DFT results

HgBiO2 in P63/mmc; r2SCAN; DOS near EF (about ±0.2 eV) 0.541 states/eV per atom
ScGe2InTe5 in P3m1, +0.5% biaxial strain in the (0001) plane; rVV10; lattice strain perpendicular to the (0001) planes -0.415 %